Q: What does HSE give for Al2Cu3Ge [R-3m]?
A: The density of states within about 0.2 eV of the Fermi energy is 0.287 states/eV per atom.

Task: estimate the rev-vdW-DF2 result for BAl3N3Sb [P3m1].
Answer: density of states within about 0.2 eV of the Fermi energy 0.173 states/eV per atom

Q: What does r2SCAN+D3(BJ) give for TlHTe [P-1, #2]?
A: The maximum zone-centre vibrational frequency of the computational cell is 4330 1/cm.

Task: estimate the GGA-PBEsol result for BaMgInSn2 [I-4m2].
Answer: formation energy -0.5 eV/atom